formula	system	method	net spin on the atom (in its Voronoi cell) [electrons]
silicon (Si)	(Te_Si–V_Si) defect complex, charge +1, spin 1/2, about Cs symmetry, nucleus: Si with 3 Si at 2.35 to 2.48 Å, 3.7 Å from the atom with the most spin, mean of 2 alike	PBEsol on HSE06 geometries	0.032